DFT results

Q: What does DFT (PBEsol) give for monoclinic strontium gallate (SrGa$_{2}$O$_{4}$) (P2$_{1}$/m)?
A: The G$_{Hill}$ is 65.49 GPa, the E$_{VRH}$ is 169.1 GPa, the Voigt-Reuss-Hill Poisson ratio ν$_{VRH}$ is 0.291, the polycrystalline longitudinal sound velocity is 6.236 km s⁻¹ and the transverse elastic wave velocity in the polycrystal is 3.385 km s⁻¹.

Task: estimate the DFT (PBEsol) result for tetragonal Cu$_{2}$SrTe$_{2}$ (I4/mmm) (under uniaxial strain of +2.4% in the [100] direction).
Answer: volume 23.8 Å³ per atom

Task: estimate the r2SCAN+D3(BJ) result for W2Mo2Se7S (P1).
Answer: average distance from S to its 3 nearest neighbors 2.407 Å

Q: What does r2SCAN meta-GGA give for hexagonal AlTaTiC (P6$_{3}$mc)?
A: The volume is 14.0 Å³ per atom.

Task: estimate the DFT-LDA result for rhombohedral Ni$_{3}$Cd$_{2}$Si (R-3m).
Answer: volume 13.0 Å³ per atom

Q: What does DFT-LDA give for tetragonal PdRu$_{3}$Y$_{4}$ (P4/mmm)?
A: The formation energy from the elements is -0.46 eV atom⁻¹.

Q: What does PET-OMAD-S+D3(BJ) (machine-learned potential) give for Cs2GeClBr5 (I4mm)?
A: The minimum optical phonon frequency ω$_{min}$ at the Γ point (imaginary modes negative) is 46.85 cm-1.

Q: What does r2SCAN meta-GGA give for PbSnSSe (P2/m) (+1.6% biaxial strain in the (010) plane) (remark: without LO-TO splitting)?
A: The top zone-centre optical mode is 202 cm-1.